Computed values

amorphous indium-gallium oxide (1:2 In:Ga), O atom (bonded to 3 Ga at 1.83 to 1.88 Å), sample 5, generated by quenching, no defect introduced / LAK on r²SCAN geometries (remark: such values missed their lab check; a learned potential made the glass) / quadrupole coupling C_Q of ¹⁷O 5.01 MHz
wurtzite AlN [P63mc], Zr on Al's site next to interstitial N, charge -1, spin 1/2, about C1 symmetry / HSE (remark: this charge is never the stable one) / net spin on all the Al atoms 0.07 electrons / net spin on all the N atoms 0.94 electrons / net spin on all the Zr atoms -0.01 electrons
initially bare α-Al2O3(1-102), after replacing 1.6 O per nm² by S, periodic surface cell, 1.22 nm² in area / RPBE//r²SCAN+rVV10 / shift of the vacuum level from the unmodified surface (against the potential deep in the slab) 0.71 eV
wurtzite zinc oxide [P6_3mc], vacancy-assisted diffusion of substitutional Sc on Zn sites, path: the lowest for long-range travel within one plane, charge -1 / r²SCAN (remark: a rival form or path lies close; not checked against measurements) / migration volume (positive if pressure raises the barrier) 3.3 Å³ / slope of the migration barrier with tensile biaxial strain in the (001) plane 43 meV/% / slope of the migration barrier with tensile strain under uniaxial stress along [100] (minimum over orientations) 6 meV/% / slope of the migration barrier with tensile strain under uniaxial stress along [100] (maximum over orientations) 19 meV/%
interstitial O near the interface of HfO2 on GaN(0001), 5.4 Å into the GaN from interface 2, the N face, (000-1), of GaN against HfO2, bonded to 4 Ga at charge +2, bonded to 2 Ga + 1 N at charge 0 / TASK (remark: one site in one model; a metastable level in HSE06; includes a wider rearrangement of the stack; the defect moves or rebonds away from this site; the same calculation in HSE06 missed its lab check) / transition level above valence band of GaN (+2/+1) 1.21 eV / transition level above valence band of GaN (+1/0) 0.88 eV
TaSi2 [P6222], Bi on Ta's site, rich limits set by the pure elements or spontaneous vacancies, ignoring other compounds / RPBE on r²SCAN geometries (remark: not checked against measurements) / solution energy (Ta-rich, Bi from bulk Bi) 6.41 eV / solution energy (Si-rich, Bi from bulk Bi) 5.08 eV
HZO (HfZrO4) [Pc], S atom occupying an O lattice site, polar orthorhombic phase, Hf and Zr in alternate (001) planes, charge -1, spin 1/2, on the O site with 1 Hf and 2 Zr at a mean 2.11 Å, about C1 symmetry, nucleus: Hf with 7 O at 2.03 to 2.27 Å, 3.42 Å from the atom with the most spin / PBEsol on HSE06 geometries (remark: hardly checked against measurements for such a metal; the isotropic part lacks core polarization) / isotropic ¹⁷⁷Hf hyperfine coupling a 6.12 MHz / axial ¹⁷⁷Hf hyperfine coupling b (A∥ = a + 2b) -0.46 MHz
(0001)-oriented LaF3 surface, ligand transfer F* + AlCl(CH3)2 → CH3* + AlFCl(CH3), which hands CH3 to a top La atom (originally bonded to 9 F; already with 2 CH3 in place of as many F), periodic surface cell, 1.33 nm² in area / ωB97M-V//r²SCAN+rVV10 (remark: r2SCAN+rVV10 missed its lab check on barriers; a higher saddle may lie on the way) / activation barrier (from the adsorbed state) 2.09 eV / transition-state energy (relative to the separated reactants) 0.22 eV / reverse barrier (from the adsorbed products) 1.23 eV